DFT results

| Crystal | Method | Interface energy [J/m²] |
|---|---|---|
| Ni3Si contact on Si(111), with Ge segregated at the interface | r2SCAN | 0.60 |
| V3Rh contact on CdSe(10-10) | r2SCAN | 1.03 |
| ErBi contact on α-Ga2O3(0001) | r2SCAN | -3.42 |
| V3Pt contact on c-BN(110) | r2SCAN | 3.55 |
| V contact on AlAs(110) | r2SCAN | 0.62 |
| PdSi contact on AlP(001) | r2SCAN | 0.91 |
| Ti2Ga3 contact on BeTe(001) | r2SCAN | 0.92 |
| NbSi2 contact on Ge(111) | r2SCAN | 1.87 |
| ZrNi2Si2 contact on InP(100) | r2SCAN | 0.19 |
| YAu on SiGe(110) | r2SCAN | 0.25 |
| IrO2 contact on Ge(111) | r2SCAN | -1.75 |
| YRh on diamond(111) | r2SCAN | 2.81 |
| Er contact on α-Ga2O3(11-20) | r2SCAN | -9.62 |
| PdSi contact on ZnO(10-10) | r2SCAN | -0.24 |
| NiGe contact on CdTe(001) | r2SCAN | 1.15 |
| TaRu contact on Ge(100) | r2SCAN | 0.73 |